Calculations on Y2AlGe6 [C2/m] with r²SCAN yield a 46 component of the elastic stiffness tensor in Voigt notation of 1.0 GPa.